ordered ScSe0.75S0.25 (R-3m) by r2SCAN => crystal density 4.73 g/cm^3, energy relative to competing phases 41 meV per atom, cohesive energy 5.22 eV/atom, density of states at the Fermi energy 0.55 per eV per atom
AuIrBa3 (R3) by optB86b-vdW => crystal density 8.00 g/cm^3, density of states at the Fermi energy 0.53 per eV per atom